{"formula": "Pt4Ag3Sn", "sg": "I4/mmm, #139", "case": "-2.4% biaxial strain in the (110) plane", "xc": "r2SCAN", "spectral reflectance at 589 nm [%]": 59.80, "n at 589 nm": 2.509, "imaginary refractive index (589 nm)": 3.557, "n at 193 nm": 1.536, "imaginary refractive index (193 nm)": 1.661}